adsorption structure of BF3 on bare, non-hydroxylated m-HfO2(001) (coverage 0.95 per nm², intact) was studied in r2SCAN+rVV10 (remark: partly dissociated, with a bond stretched by over 18%; the surface is metastable, as it has a lower form; at best metastable, as a reacted form is lower in r2SCAN+rVV10; a bond of the surface opens), where its shortest bond from adsorbate F to surface Hf equals 2.08 Å, its shortest bond from adsorbate B to surface O equals 1.40 Å and its largest change in B-F bond length on adsorption equals 0.257 Å.